Simulation summary

compound & space group & theory & result \\
\hline
TaHf$_{3}$O & Pm$\bar{3}$m & HSE06 hybrid DFT & atomic volume 17.5 Å³ per atom \\
Zn$_{2}$SnCdTe$_{4}$ & I$\bar{4}$ & r²SCAN+D3(BJ)-ATM & ε(0) 14.7 \\